orthorhombic Lu(OH)2Cl (Pnma, orthorhombic), at a temperature of 300 K | r2SCAN+rVV10 | mode-heat-capacity-weighted average anharmonic linewidth as a percentage of frequency 1.7
monoclinic K3Ho(PO4)2 (P21/m, monoclinic), at a temperature of 300 K | DFT (r2SCAN) | mode-heat-capacity-weighted average anharmonic linewidth as a percentage of frequency 2.5